Simulation summary

InAlSnO4 [C2/m, #12]; r2SCAN+rVV10; computed minimum direct band gap: 2.28 eV
CuGa2Si2N5 [P21, #4]; r2SCAN meta-GGA; crystallographic density Dx: 5.27 g/cm³; decomposition energy ΔEd (compound minus competing phases): 82 meV per atom; atomization energy per atom: 5.06 eV/atom
Mn5Co2Al [P4/mmm, #123]; r2SCAN meta-GGA; volume per atom: 13 Å³ per atom
Zr4Sb2O11 [Cc, #9], NM calculation; r2SCAN meta-GGA; heat of formation: -3.0 eV/atom
Mn4Os2O9 [P-3c1, #165]; r2SCAN+U; shear elastic modulus: 58 GPa; Young's modulus: 154 GPa
SrVO3 [P63/mmc, #194]; r2SCAN meta-GGA; maximum on-site magnetic moment: 0.79 μ_B; saturation magnetization: 0.19 T; unsigned degree of spin polarisation at EF: 98 %; magnetic energy difference ΔE = E_other − EFM (lowest-energy other order): 29 meV per magnetic atom
LaNbF7 [P21/c, #14]; PET-MAD, harmonic, on a structure that the potential relaxed and DFT didn't; lowest Γ-point optical phonon frequency from a machine-learned potential (negative if imaginary): 48 cm⁻¹; MLIP highest zone-center phonon frequency without the non-analytical correction: 592 cm⁻¹; MLIP-predicted frequency of the softest cell-doubling mode (negative for an unstable mode): 30 cm⁻¹; most negative phonon frequency (MLIP, 0 if no imaginary modes): 0 cm⁻¹; MLIP maximum phonon frequency: 592 cm⁻¹; average phonon frequency from a machine-learning interatomic potential: 272 cm⁻¹
terbium diantimonide (TbSb2) [P4/nmm, #129]; r2SCAN+rVV10; crystallographic density Dx: 8.15 g/cm³; density of states at the Fermi level: 0.409 per eV per atom
GeSiSe4 [Pmna]; r2SCAN+rVV10; heat of formation: -0.4 eV/atom
Mn13O16(PO4)2 [I4122, #98]; HSE06 hybrid DFT; computed bandgap: 1.7 eV
Sn3Bi2 [P-3m1]; r2SCAN+rVV10; crystallographic density Dx: 7.33 g/cm³; decomposition energy ΔEd (compound minus competing phases): 5 meV per atom; atomization energy per atom: 3.09 eV/atom; density of states at the Fermi level: 0.05 per eV per atom
C5H5N3S3 [C2/c, #15], (201)-oriented surface; r2SCAN+rVV10 (remark: perhaps lowered by a distortion); surface formation energy: 0.2 J/m^2
PdTiO3 [Cmmm, #65]; HSE06 hybrid DFT; heat of formation: -2.0 eV/atom
ScCo6In4Ga2 [P6/mmm]; DFT (PBEsol); shear elastic modulus: 28 GPa; Young's modulus: 80 GPa
CoAu2Te5 [P21/m, #11]; r2SCAN+rVV10; volume per atom: 25 Å³ per atom
Ba3MgO4 [P4/nmm, #129]; r2SCAN meta-GGA; volume per atom: 18 Å³ per atom
AuBS2 [Cc, #9]; r2SCAN meta-GGA; magnetic moment: 0.0 μ_B/atom
Nb2W3Mo4 [P-3m1, #164]; r2SCAN meta-GGA; compression modulus: 267 GPa
Zn4FeScO7 [P63/mmc, #194]; r2SCAN+U; maximum on-site magnetic moment: 3.76 μ_B; saturation magnetization: 0.00 T; magnetic energy difference ΔE = E_other − EFM (lowest-energy other order): -243 meV per magnetic atom
AgAuNb4Br4F24 [P-1, #2], (001)-oriented surface; r2SCAN+rVV10; ionization energy: 8.0 eV
Ruddlesden–Popper SrTb2Fe2O7; r2SCAN+U+rVV10; compression modulus: 171 GPa
ZrMnP2S [C2/m]; r2SCAN+rVV10; magnetic moment: 0.0 μ_B/atom
RbLi(NO3)2 [P212121, #19]; r2SCAN meta-GGA; decomposition energy ΔEd (compound minus competing phases): 11 meV per atom
Mn4IrAl [Amm2, #38]; r2SCAN meta-GGA; shear elastic modulus: 66 GPa; Young's modulus: 166 GPa